{"formula": "HfNbMo2N4", "sg": "P3m1", "case": "neutral molybdenum vacancy (site 1 of 2), 32-site supercell, all Δμ = 0 relative to the elemental phases", "xc": "r2SCAN", "ΔEf [eV]": -0.94}
{"formula": "Zn2CdTe3", "sg": "Cmc2_1", "case": "neutral zinc vacancy, 36-site supercell, all Δμ = 0 relative to the elemental phases", "xc": "PET-OMat-S (machine-learned potential)", "ΔEf [eV]": 2.00}